Calculated properties

r2SCAN meta-GGA predicts that dissolved Zr in PtAl2 in Fm-3m (rich limits set by the pure elements or spontaneous vacancies, ignoring other compounds) (remark: this method missed its lab check) has a Q (V_Al mechanism, equilibrium, Pt-rich, from the most stable site) of 1.83 eV and a Q (V_Al mechanism, equilibrium, Al-rich, from the most stable site) of 3.28 eV.
PBEsol on r2SCAN geometries gives Si in solid solution in tetragonal niobium trialuminide in No. 139 (rich limits from the elemental reference phases or the onset of spontaneous vacancy formation, neglecting secondary compound phases) (remark: the same calculation in r2SCAN missed its lab check) a Q (V_Al mechanism, equilibrium, Nb-rich, from the most stable site) of 2.49 eV and a Q (V_Al mechanism, equilibrium, Al-rich, from the most stable site) of 3.06 eV.
r2SCAN meta-GGA predicts that In in solid solution in cubic rhodium aluminide in No. 221 (rich limits from the elemental reference phases or the onset of spontaneous vacancy formation, neglecting secondary compound phases) (remark: this method missed its lab check) has a Q (V_Al mechanism, equilibrium, Rh-rich, from the most stable site) of 2.08 eV and a Q (V_Al mechanism, equilibrium, Al-rich, from the most stable site) of 3.87 eV.